DFT results

| formula | space group | theory | result |
|---|---|---|---|
| tetragonal Ti5WRu4 | P4/mmm, tetragonal | PBEsol | C33 403.1 GPa; C44 94.05 GPa; Poisson's ratio νH in the Hill approximation 0.297; isotropic aggregate VP 6.235 km s⁻¹; transverse wave speed cT in a polycrystalline solid 3.352 km s⁻¹; Debye temperature derived from elastic moduli 457.8 K |
| trigonal Ti8Al2CN5 | P-3m1, trigonal | PBEsol | C33 378.5 GPa; C44 162.8 GPa; Poisson's ratio νH in the Hill approximation 0.198 |
| hexagonal Hf6Si2P | P-62m, hexagonal | PBEsol | C33 221.6 GPa; C44 107.7 GPa; Poisson's ratio νH in the Hill approximation 0.254; isotropic aggregate VP 4.819 km s⁻¹; transverse wave speed cT in a polycrystalline solid 2.767 km s⁻¹; Debye temperature derived from elastic moduli 348.7 K |
| rhombohedral Zr2V3Al | R-3m, rhombohedral | PBEsol | C33 233.2 GPa; C44 49.10 GPa; Poisson's ratio νH in the Hill approximation 0.363 |
| tetragonal Ti5RhPd4 | P4/mmm, tetragonal | PBEsol | C33 271.1 GPa; C44 82.73 GPa; Poisson's ratio νH in the Hill approximation 0.351; isotropic aggregate VP 5.509 km s⁻¹; transverse wave speed cT in a polycrystalline solid 2.640 km s⁻¹; Debye temperature derived from elastic moduli 359.4 K |
| tetragonal ordered Na0.5Li0.5In0.5Ga0.5S2 | I-4, tetragonal | PBEsol | C33 44.36 GPa; C44 21.38 GPa; highest Γ-point phonon frequency of the simulation cell 338.2 cm^-1; Poisson's ratio νH in the Hill approximation 0.353; isotropic aggregate VP 4.310 km s⁻¹; transverse wave speed cT in a polycrystalline solid 2.056 km s⁻¹ |
| tetragonal Ti5Pt4Pd | P4/mmm, tetragonal | PBEsol | C33 345.4 GPa; C44 109.1 GPa; Poisson's ratio νH in the Hill approximation 0.317; isotropic aggregate VP 5.106 km s⁻¹; transverse wave speed cT in a polycrystalline solid 2.645 km s⁻¹; Debye temperature derived from elastic moduli 357.8 K |
| MoPt3 | P63/mmc | r²SCAN | C33 467.6 GPa; C44 84.28 GPa; Poisson's ratio νH in the Hill approximation 0.335; isotropic aggregate VP 4.796 km s⁻¹; transverse wave speed cT in a polycrystalline solid 2.391 km s⁻¹; Debye temperature derived from elastic moduli 322.1 K |
| trigonal Zr3S3Se2Te | P3m1, trigonal | HSE06+D3(BJ) | C33 60.00 GPa; C44 17.88 GPa; Poisson's ratio νH in the Hill approximation 0.216 |
| tetragonal Rb2TcCl2Br4 | I4/mmm, tetragonal | PBEsol | C33 20.50 GPa; C44 8.93 GPa; Poisson's ratio νH in the Hill approximation 0.297; isotropic aggregate VP 2.404 km s⁻¹; transverse wave speed cT in a polycrystalline solid 1.292 km s⁻¹; Debye temperature derived from elastic moduli 140.1 K |
| Mo2GaB | P63/mmc | PBEsol | C33 269.9 GPa; C44 170.7 GPa; Poisson's ratio νH in the Hill approximation 0.282; isotropic aggregate VP 6.414 km s⁻¹; transverse wave speed cT in a polycrystalline solid 3.536 km s⁻¹; Debye temperature derived from elastic moduli 494.9 K |
| Ta3Pt4 | I4/mmm | PBEsol | C33 420.5 GPa; C44 125.2 GPa; Poisson's ratio νH in the Hill approximation 0.354 |
| rhombohedral ordered In0.5Ga0.5F3 | R-3, rhombohedral | PBEsol | C33 87.85 GPa; C44 48.73 GPa; Poisson's ratio νH in the Hill approximation 0.079; isotropic aggregate VP 3.769 km s⁻¹; transverse wave speed cT in a polycrystalline solid 2.549 km s⁻¹; Debye temperature derived from elastic moduli 349.4 K |
| TiRhPtZn | I-4m2 | PBEsol | C33 289.3 GPa; C44 110.6 GPa; Poisson's ratio νH in the Hill approximation 0.323 |
| rhombohedral Ca4Ag2ZnGa | R-3m, rhombohedral | PBEsol | C33 85.78 GPa; C44 21.86 GPa; Poisson's ratio νH in the Hill approximation 0.248; isotropic aggregate VP 4.112 km s⁻¹; transverse wave speed cT in a polycrystalline solid 2.381 km s⁻¹; Debye temperature derived from elastic moduli 273.1 K |
| KRhTe2 | R3m | r²SCAN | C33 59.89 GPa; C44 19.92 GPa; Poisson's ratio νH in the Hill approximation 0.274; isotropic aggregate VP 3.665 km s⁻¹; transverse wave speed cT in a polycrystalline solid 2.046 km s⁻¹; Debye temperature derived from elastic moduli 222.6 K |
| Ba2SrSb2 | P-3m1 | PBEsol | C33 45.95 GPa; C44 14.99 GPa; Poisson's ratio νH in the Hill approximation 0.312; isotropic aggregate VP 3.056 km s⁻¹; transverse wave speed cT in a polycrystalline solid 1.596 km s⁻¹; Debye temperature derived from elastic moduli 154.1 K |
| hexagonal HfPdNiAl | P-6m2, hexagonal | PBEsol | C33 273.4 GPa; C44 59.13 GPa; Poisson's ratio νH in the Hill approximation 0.332; isotropic aggregate VP 5.021 km s⁻¹; transverse wave speed cT in a polycrystalline solid 2.516 km s⁻¹; Debye temperature derived from elastic moduli 338.1 K |
| tetragonal IrPtSn4 | P4/mmm, tetragonal | PBEsol | C33 171.3 GPa; C44 37.31 GPa; Poisson's ratio νH in the Hill approximation 0.357; isotropic aggregate VP 3.927 km s⁻¹; transverse wave speed cT in a polycrystalline solid 1.851 km s⁻¹; Debye temperature derived from elastic moduli 222.2 K |
| tetragonal ScPd14Zn | P4/mmm, tetragonal | HSE06 | C33 176.4 GPa; C44 78.81 GPa; Poisson's ratio νH in the Hill approximation 0.395 |
| tetragonal RuPt4Pd | P4/mmm, tetragonal | PBEsol | C33 379.1 GPa; C44 113.4 GPa; Poisson's ratio νH in the Hill approximation 0.336; isotropic aggregate VP 4.746 km s⁻¹; transverse wave speed cT in a polycrystalline solid 2.360 km s⁻¹; Debye temperature derived from elastic moduli 322.4 K |
| hexagonal Ta2MoCrN4 | P-6m2, hexagonal | PBEsol | C33 803.2 GPa; C44 216.9 GPa; Poisson's ratio νH in the Hill approximation 0.241; isotropic aggregate VP 7.362 km s⁻¹; transverse wave speed cT in a polycrystalline solid 4.300 km s⁻¹; Debye temperature derived from elastic moduli 664.6 K |
| tetragonal V2In | I4/mmm, tetragonal | r²SCAN | C33 216.3 GPa; C44 111.1 GPa; Poisson's ratio νH in the Hill approximation 0.241; isotropic aggregate VP 5.924 km s⁻¹; transverse wave speed cT in a polycrystalline solid 3.458 km s⁻¹; Debye temperature derived from elastic moduli 454.5 K |
| WNi8 | I4/mmm | PBEsol | C33 328.3 GPa; C44 147.1 GPa; Poisson's ratio νH in the Hill approximation 0.318; isotropic aggregate VP 5.876 km s⁻¹; transverse wave speed cT in a polycrystalline solid 3.037 km s⁻¹; Debye temperature derived from elastic moduli 457.2 K |
| tetragonal Sc4O5 | I4/m, tetragonal | PBEsol | C33 373.0 GPa; C44 85.90 GPa; Poisson's ratio νH in the Hill approximation 0.247; isotropic aggregate VP 8.582 km s⁻¹; transverse wave speed cT in a polycrystalline solid 4.976 km s⁻¹; Debye temperature derived from elastic moduli 730.5 K |
| tetragonal LaPdGe2Si | I4mm, tetragonal | PBEsol | C33 151.6 GPa; C44 57.57 GPa; Poisson's ratio νH in the Hill approximation 0.306; isotropic aggregate VP 4.819 km s⁻¹; transverse wave speed cT in a polycrystalline solid 2.548 km s⁻¹; Debye temperature derived from elastic moduli 317.3 K |
| RuSn2 | I4/mcm | HISS | C33 252.4 GPa; C44 78.26 GPa; Poisson's ratio νH in the Hill approximation 0.275; isotropic aggregate VP 5.094 km s⁻¹; transverse wave speed cT in a polycrystalline solid 2.836 km s⁻¹; Debye temperature derived from elastic moduli 352.5 K |
| tetragonal ScPtAu | I4mm, tetragonal | PBEsol | C33 242.6 GPa; C44 63.25 GPa; Poisson's ratio νH in the Hill approximation 0.373 |
| tetragonal SrMgZnGa2 | I-4m2, tetragonal | PBEsol | C33 89.45 GPa; C44 38.82 GPa; Poisson's ratio νH in the Hill approximation 0.227 |
| tetragonal ScZr3Cu4 | P4/mmm, tetragonal | PBEsol | C33 146.8 GPa; C44 48.69 GPa; Poisson's ratio νH in the Hill approximation 0.379; isotropic aggregate VP 4.778 km s⁻¹; transverse wave speed cT in a polycrystalline solid 2.110 km s⁻¹; Debye temperature derived from elastic moduli 277.4 K |
| tetragonal CaSc4Zn5 | P4/mmm, tetragonal | PBEsol | C33 105.7 GPa; C44 59.65 GPa; Poisson's ratio νH in the Hill approximation 0.249; isotropic aggregate VP 5.168 km s⁻¹; transverse wave speed cT in a polycrystalline solid 2.988 km s⁻¹; Debye temperature derived from elastic moduli 370.7 K |
| Sr2Rh3AgSb4 | P-4m2 | HSE06 | C33 133.5 GPa; C44 22.67 GPa; Poisson's ratio νH in the Hill approximation 0.367 |